Computed values

Within r²SCAN, Th2GeAs (space group R-3m) is found to have a density of 9.13 g/cm³, an energy above competing phases of 0 meV/atom, a cohesive energy of 5.94 eV/atom and a states at Fermi level of 0.44 per eV per atom.
Within r²SCAN, Li3ScP2 (space group P-3m1) is found to have a density of 2.41 g/cm³, an energy above competing phases of 30 meV/atom and a cohesive energy of 3.66 eV/atom.
TcMoTa2 (space group Fm-3m) was studied in r²SCAN, where its density equals 14.17 g/cm³, its energy above competing phases equals 7 meV/atom, its cohesive energy equals 7.34 eV/atom and its states at Fermi level equals 0.56 per eV per atom.
TaLuN2 (space group R3m) was studied in r²SCAN, where its density equals 13.60 g/cm³ and its cohesive energy equals 7.07 eV/atom.
Within r²SCAN, OsLaN2 (space group P4/mmm) is found to have a density of 10.35 g/cm³, an energy above competing phases of -55 meV/atom, a cohesive energy of 6.29 eV/atom and a states at Fermi level of 0.31 per eV per atom.
NaTaSi2O7·3H2O (space group P1) was studied in r²SCAN, where its density equals 3.65 g/cm³, its energy above competing phases equals 41 meV/atom and its cohesive energy equals 5.11 eV/atom.
Within r²SCAN+rVV10, PtLi2Te (space group Cmcm) is found to have a density of 7.39 g/cm³, a cohesive energy of 3.70 eV/atom and a states at Fermi level of 0.132 per eV per atom.
Bi4Rh5Dy4 (space group P-43m) was studied in r²SCAN, where its density equals 11.34 g/cm³ and its states at Fermi level equals 0.562 per eV per atom.
molybdenum diphosphide (space group C2/m) was studied in r²SCAN+rVV10, where its density equals 6.01 g/cm³, its energy above competing phases equals 34 meV/atom, its cohesive energy equals 4.91 eV/atom and its states at Fermi level equals 0.21 per eV per atom.
Within r²SCAN, Al2CoTc4Ge (space group P4/mmm) is found to have a density of 9.00 g/cm³, a cohesive energy of 5.45 eV/atom and a states at Fermi level of 0.257 per eV per atom.
Ca3GeO (space group P-62c) was studied in r²SCAN, where its density equals 3.29 g/cm³, its energy above competing phases equals 22 meV/atom and its cohesive energy equals 4.31 eV/atom.
AuZn3LuSe5 (space group P3m1) was studied in r²SCAN+rVV10, where its density equals 6.83 g/cm³, its energy above competing phases equals 75 meV/atom and its cohesive energy equals 3.63 eV/atom.
Within r²SCAN, AlGaSr (space group P-6m2) is found to have a density of 3.81 g/cm³, an energy above competing phases of -7 meV/atom, a cohesive energy of 3.20 eV/atom and a states at Fermi level of 0.43 per eV per atom.
Mo2S (space group P4/nmm) was studied in r²SCAN+rVV10, where its density equals 7.64 g/cm³, its cohesive energy equals 5.28 eV/atom and its states at Fermi level equals 0.586 per eV per atom.
Yb2Bi (space group P63/mmc) was studied in r²SCAN, where its density equals 10.37 g/cm³, its energy above competing phases equals 147 meV/atom, its cohesive energy equals 2.81 eV/atom and its states at Fermi level equals 0.70 per eV per atom.
In experiments on In2S3 (I41/amd), the cohesive energy is 3.45 eV per atom (heats of formation). In experiments on In2S3 (β, I41/amd), the density is 4.61 g/cm³. In2S3 (space group Fddd) was studied in r²SCAN+rVV10, where its density equals 4.78 g/cm³, its energy above competing phases equals 26 meV/atom and its cohesive energy equals 3.65 eV/atom.
In experiments on NaAlH4 (I41/a), the density is 1.28 g/cm³ (tetragonal). tetragonal sodium alanate was studied in r²SCAN, where its density equals 1.32 g/cm³, its energy above competing phases equals -14 meV/atom and its cohesive energy equals 2.54 eV/atom.
Within r²SCAN+rVV10, BaBr2F (space group C2/m) is found to have a density of 4.78 g/cm³, an energy above competing phases of 29 meV/atom and a cohesive energy of 4.10 eV/atom.
Within r²SCAN+rVV10, ZrIBr (space group P2_1/m) is found to have a density of 5.67 g/cm³ and a cohesive energy of 4.22 eV/atom.
As measured, PbTiO3 (macedonite, tetragonal, P4mm) has a density of 7.82 g/cm³ (natural mineral). lead titanate (space group Cmcm) was studied in r²SCAN+rVV10, where its density equals 8.24 g/cm³, its energy above competing phases equals 16 meV/atom and its cohesive energy equals 5.90 eV/atom.
Be2S3C2N2 (space group P-3m1) was studied in r²SCAN+rVV10, where its density equals 1.89 g/cm³ and its cohesive energy equals 4.82 eV/atom.
Within r²SCAN, Ti4Nd4O9Se5 (space group Amm2) is found to have a density of 5.68 g/cm³.
As measured, TiO2 (phase not stated) has a cohesive energy of 6.47 eV per atom. As measured, TiO2 (tetragonal) has a density of 4.26 g/cm³ (colourless tetragonal form). Within r²SCAN, titanium dioxide (space group P2/m) is found to have a density of 4.14 g/cm³, an energy above competing phases of 41 meV/atom and a cohesive energy of 6.74 eV/atom.
Within r²SCAN+rVV10, K2PbO2 (space group P-1) is found to have a density of 4.84 g/cm³, an energy above competing phases of -8 meV/atom and a cohesive energy of 3.57 eV/atom.